DFT results

gaseous OiPr⁺ (rearranged, cation of: isopropoxyl radical) was studied in ωB97M-V//ωB97X-D3(BJ), where its ground-state multiplicity equals 1.
Within ωB97M-V//ωB97X-D3(BJ), gaseous MoO(OH)2⁺ (cation of: dihydroxooxomolybdenum) is found to have a ground-state multiplicity of 2.
Within ωB97M-V//ωB97X-D3(BJ), gaseous W(PH3)⁻ (rearranged, anion of: (phosphine)tungsten) is found to have a ground-state multiplicity of 4.
gaseous CH2Ph⁺ (cation of: benzyl radical) was studied in ωB97M-V//ωB97X-D3(BJ), where its ground-state multiplicity equals 1.
Within ωB97M-V//ωB97X-D3(BJ), gaseous Hf(OiPr)⁺ (cation of: isopropoxohafnium) is found to have a ground-state multiplicity of 1.
gaseous SiF(SH) (name: fluoro(sulfanyl)silicon) was studied in ωB97M-V//ωB97X-D3(BJ), where its ground-state multiplicity equals 1.
Within ωB97M-V//ωB97X-D3(BJ), gaseous WHF2 (name: difluorohydridotungsten) (remark: a ground state's spin is unsure) is found to have a ground-state multiplicity of 4.
gaseous Rh(CH3)Cl2 was studied in ωB97M-V//ωB97X-D3(BJ), where its ground-state multiplicity equals 3.